Formula, System, Method, Remark, Result
*WHBr → *WH + *Br over W(110), -, rev-vdW-DF2, this method puts whole depositions too far uphill, reaction energy with each species adsorbed separately 0.26 eV
the reaction CHCCH* → CHC* + CH* on Rh(111), -, r²SCAN+rVV10//rev-vdW-DF2, not checked against measurements; the slab's lower magnetic state isn't used, reaction energy with each species adsorbed separately -0.15 eV
cyclo[C(CH2CH3)CH2CH2CH2CH]* to cyclo[C(CH2CH3)CH2CH2CHCH]* + H* over Ru/Si-terminated CsCl-type RuSi(110), -, optB88-vdW//rev-vdW-DF2, not checked against measurements, reaction energy with each species adsorbed separately 0.34 eV
"surface reaction CH4_ads → CH3_ads + H_ads on RhAl(110), Al/Rh termination", -, RPBE//rev-vdW-DF2, not checked against measurements, reaction energy with each species adsorbed separately 0.58 eV
"amorphous Si2N2O surface model with NH2, OH and NH groups at respective areal densities of 1.7, 3.4 and 3.4 nm⁻²", "reaction N-H* + B2H6 → N-B2H5* + H2, 1.18 nm² cell", HSE06-D3(BJ)//r²SCAN+rVV10, not checked against measurements; its edge-sharing tetrahedra may be unusually reactive; one patch of a glass that a learned potential made; other bonds change too; the slab has a lower form, reaction energy from the separated reactants to the adsorbed products -0.70 eV; ΔEr for non-interacting reactants going to non-interacting products -0.62 eV; product desorption energy 0.09 eV
amorphous Al2O3 with 7.2 OH per nm², "reaction [C4H12NSi]* + Mo(cht)(CO)3 → [C4H12NSi]Mo(cht)(CO)2* + CO (Mo(cht)(CO)3 = tricarbonyl(cycloheptatriene)molybdenum) at a full inhibitor layer of bis(dimethylamino)dimethylsilane (bound by SiMe2(NMe2)2 + H* → SiC4H12N* + C2H7N; 1.8 per nm²), 1.11 nm² cell", optB88-vdW//r²SCAN+rVV10, not checked against measurements; one patch of a glass that a learned potential made; the slab has a lower form, reaction energy from the separated reactants to the adsorbed products 0.69 eV; ΔEr for non-interacting reactants going to non-interacting products 0.95 eV
a-SiO2 (4.1 OH/nm²), "reaction [C5H9O2]* + Ru(tmm)(CO)3 → [C5H9O2]Ru(tmm)(CO)2* + CO (Ru(tmm)(CO)3 = tricarbonyl(trimethylenemethane)ruthenium) at a full inhibitor layer of pivalic acid (bound by tBuCOOH + OH* → C5H9O2* + H2O; 2.8 per nm²), less one molecule per cell,, 1.45 nm² cell", ωB97M-V//r²SCAN+rVV10, not checked against measurements; one patch of a glass that a learned potential made; the slab has a lower form, reaction energy from the separated reactants to the adsorbed products 0.54 eV; ΔEr for non-interacting reactants going to non-interacting products 0.77 eV
*NHN → *NH + *N over Ir(211), -, rev-vdW-DF2, not checked against measurements, reaction energy with each species adsorbed separately -1.10 eV